First-principles data

We ran DFT-HSE06 on AgAuSn intermetallic [R-3m] (remark: doubtful: it includes the strain energy of another functional's geometry) and found that its ΔH_f is 0.0 eV atom⁻¹. We ran DFT-r2SCAN on C1 N1 Nb2 W2 [I-4m2] and found that its ΔH_f is -0.5 eV atom⁻¹. When Zr5Ni3 intermetallic [P4/mmm] is calculated with DFT-PBEsol, the ΔH_f is -0.3 eV atom⁻¹. When Ca4 Ge1 Se5 [I4] is calculated with DFT-HSE06, the ΔH_f is -1.8 eV atom⁻¹. When ordered TiSi0.25Ge0.75 [Cm] is calculated with r²SCAN+SOC (remark: doubtful: it includes the strain energy of another functional's geometry), the ΔH_f is -0.7 eV atom⁻¹. When Ti5ZnAl4 intermetallic [P4/mmm] is calculated with vdW-DF3-opt2, the ΔH_f is -0.4 eV atom⁻¹. When ZrSn2O6 [P-31m] is calculated with RPA@r²SCAN, the ΔH_f is -2.4 eV atom⁻¹. We ran DFT-r2SCAN on scandium hafnium nitride (ScHfN2) [P63/mmc] and found that its ΔH_f is -2.0 eV atom⁻¹. We ran DFT-PBEsol on zirconium hafnium nickel silicide (ZrHfNiSi3) [Amm2] and found that its ΔH_f is -0.6 eV atom⁻¹. When ZnPt2In intermetallic [Cmcm] is calculated with DFT (LDA), the ΔH_f is -0.5 eV atom⁻¹. We ran r²SCAN+D4 on ordered CdS0.75Te0.25 [Pmn21] and found that its ΔH_f is -0.8 eV atom⁻¹. When Ru2CoAl3 [P-3m1] is calculated with DFT (LDA), the ΔH_f is -0.6 eV atom⁻¹. When Ga1 Na1 S1 Te1 [P-3m1] is calculated with r²SCAN+D3(BJ), the ΔH_f is -0.3 eV atom⁻¹. We ran DFT-r2SCAN on calcium iridium cadmium carbide (Ca2IrCdC) [P4/mmm] and found that its ΔH_f is -0.4 eV atom⁻¹. We ran RPA@r²SCAN on lithium titanium tin nitride (Li4TiSnN4) [C2/m] and found that its ΔH_f is -0.7 eV atom⁻¹. When lithium strontium phosphide (LiSrP) [P-6m2] is calculated with DFT-PBEsol, the ΔH_f is -0.9 eV atom⁻¹. When KAlS2 [I-4m2] is calculated with RPA@r²SCAN, the ΔH_f is -1.6 eV atom⁻¹. We ran DFT-PBEsol on Al4 As3 B1 N2 [I-4m2] and found that its ΔH_f is -0.5 eV atom⁻¹. When molybdenum carbide (Mo4C3) [I4/mmm] is calculated with DFT-PBEsol, the ΔH_f is -0.1 eV atom⁻¹. We ran DFT (LDA) on Ti2Ni3 [C2/m] (remark: doubtful: it includes the strain energy of another functional's geometry) and found that its ΔH_f is -0.4 eV atom⁻¹. We ran PET-OMAD-S (machine-learned potential) on ordered Zr0.75Ti0.25S2 [P1] and found that its ΔH_f is -1.5 eV atom⁻¹. We ran DFT-HSE06 on ordered Hf0.5Ti0.5Ir [Imma] and found that its ΔH_f is -1.0 eV atom⁻¹. When B3 Ga1 P4 [P3m1] is calculated with SevenNet-0 (machine-learned potential), the ΔH_f is -0.3 eV atom⁻¹. We ran WC on sodium barium lanthanum chloride (NaBaLaCl6) [P3] and found that its ΔH_f is -2.4 eV atom⁻¹.